{"formula": "Ru segregated at the Σ5 (210)[001] symmetric tilt grain boundary in fcc Cu", "case": "one solute atom per 0.86 nm²", "xc": "RPBE", "remark": "the same calculation in r2SCAN missed its lab check", "energy change on moving the solute from a substitutional site in bulk Cu to the most stable segregation site [eV]": 0.03}